B20 CoGe (space group P213) by r2SCAN meta-GGA => magnetization M 0.00 Bohr magnetons per atom
SrV4O9 (space group P4/n) by r2SCAN+U => magnetization M 0.00 Bohr magnetons per atom
ytterbium chromite (YbCrO3) (space group Pnma) by r2SCAN meta-GGA => magnetization M 0.00 Bohr magnetons per atom
Ti2V2O7 (space group C2/m) by r2SCAN+U => magnetization M 0.00 Bohr magnetons per atom
spinel Ni3O4 by r2SCAN+U => magnetization M 0.00 Bohr magnetons per atom
TiV7O12 (space group P1) by r2SCAN+U => magnetization M 0.00 Bohr magnetons per atom
Ba2Zn2F9 (space group Pnma) by r2SCAN meta-GGA => magnetization M 0.08 Bohr magnetons per atom
europium oxybromide (EuOBr) (space group P4/nmm) by r2SCAN+rVV10 => magnetization M 2.00 Bohr magnetons per atom